Simulation summary

compound & case & functional & r(C-H) [angstrom] & length of the C–C bond [angstrom] & perpendicular height above the outermost heavy atom of the adsorbate-free substrate [angstrom] \\
\hline
α-cristobalite SiO2(101) with 4.9 single silanols per nm² & C atom (in a molecule with no bond to the surface; bonded to 3 H and C; one of 2 alike) of intact adsorbed SiMe3(NEt2), coverage 0.61 per nm² & r2SCAN+rVV10 & 1.09 & 1.52 & 2.6 \\